Crystal & Case & Method & Remark & ΔE vs. polar Pca21 film [meV per formula unit] \\
\hline
barium-doped Hf$_{0.5}$Zr$_{0.5}$O$_2$, monoclinic P21/c polymorph, 3.12% cation-site substitution, 1.56% of O sites vacant as compensation & film constrained in plane to the (001) net of the polar phase, biaxially strained by +2%, own lowest-energy orientation, alloy modeled by one Zr$_{16}$Hf$_{15}$BaO$_{63}$ SQS & GGA-PBEsol & not checked against measurements & -64.2 \\
polar orthorhombic (Pca21) HfO$_2$ with Mg on 6.25% of the cation sites and compensating vacancies on 3.12% of the O sites & film constrained in plane to the (111) net of the polar phase, biaxially strained by +2%, own lowest-energy orientation, alloy modeled by one Hf$_{30}$Mg$_2$O$_{62}$ SQS & LDA & not checked against measurements & -1.4 \\
P21/c monoclinic phase of Hf$_{0.5}$Zr$_{0.5}$O$_2$ with Y dopants on 6.25% of cation sites and Ta co-dopants on 6.25% & film constrained in plane to the (001) net of the polar phase, biaxially strained by 0%, own lowest-energy orientation, alloy modeled by one Hf$_{14}$Zr$_{14}$Y$_2$Ta$_2$O$_{64}$ SQS & r²SCAN & not checked against measurements & -41.4 \\
polar orthorhombic (Pca21) ZrO2 with N on 3.12% of the anion sites and compensating vacancies on 1.56% of the O sites & clamped to the polar phase's (001) plane at +2% biaxial strain, in its own lowest orientation, Zr32O61N2 cell & r²SCAN & not checked against measurements & -14.9 \\
yttrium-doped HfO$_2$, monoclinic P21/c polymorph, 12.5% cation-site substitution, 3.12% of O sites vacant as compensation & film constrained in plane to the (111) net of the polar phase, biaxially strained by +2%, own lowest-energy orientation, alloy modeled by one Hf$_{28}$Y$_4$O$_{62}$ SQS & HSE06 on r²SCAN+rVV10 geometries & not checked against measurements & 17.7 \\
polar orthorhombic (Pca21) ZrO$_2$ with Y on 12.5% of the cation sites and compensating vacancies on 3.12% of the O sites & film constrained in plane to the (111) net of the polar phase, biaxially strained by 0%, own lowest-energy orientation, alloy modeled by one Zr$_{28}$Y$_4$O$_{62}$ SQS & r²SCAN+rVV10 & not checked against measurements; a more distorted form of the stress-free polar phase is lower & 0.0 \\
antipolar orthorhombic Pbca HfO$_2$ with cation fractions of 6.25% yttrium and 6.25% niobium & film constrained in plane to the (001) net of the polar phase, biaxially strained by 0%, own lowest-energy orientation, alloy modeled by one Hf$_{28}$Y$_2$Nb$_2$O$_{64}$ SQS & r²SCAN & not checked against measurements & -11.9 \\
antipolar Pbca phase of ZrO$_2$ & in-plane cell vectors of the polar phase's (011) plane scaled by -2% biaxial strain, own orientation of lowest energy & GGA-PBEsol & not checked against measurements & -14.6 \\
antipolar Pbca phase of HfO$_2$ with Ba substituted on 6.25% of the cation sites and 3.12% of the O sites vacant for charge compensation & film constrained in plane to the (111) net of the polar phase, biaxially strained by 0%, own lowest-energy orientation, alloy modeled by one Hf$_{30}$Ba$_2$O$_{62}$ SQS & r²SCAN & not checked against measurements & -23.8 \\
antipolar Pbca phase of ZrO$_2$ with Mg substituted on 6.25% of the cation sites and 3.12% of the O sites vacant for charge compensation & film constrained in plane to the (001) net of the polar phase, biaxially strained by 0%, own lowest-energy orientation, alloy modeled by one Zr$_{30}$Mg$_2$O$_{62}$ SQS & r²SCAN+rVV10 & not checked against measurements; the polar phase is strongly distorted & -7.7 \\
polar orthorhombic (Pca21) HfO$_2$ with Er on 6.25% of the cation sites and compensating vacancies on 1.56% of the O sites & film constrained in plane to the (111) net of the polar phase, biaxially strained by +2%, own lowest-energy orientation, alloy modeled by one Hf$_{30}$Er$_2$O$_{63}$ SQS & GGA-PBEsol & not checked against measurements & 0.0 \\
antipolar orthorhombic (Pbca) HfO2 with Lu on 6.25% of the cation sites and compensating vacancies on 1.56% of the O sites & clamped to the polar phase's (111) plane at -2% biaxial strain, in its own lowest orientation, one quasi-random Hf30Lu2O63 cell & HSE06 on r²SCAN+rVV10 geometries & not checked against measurements & -11.2 \\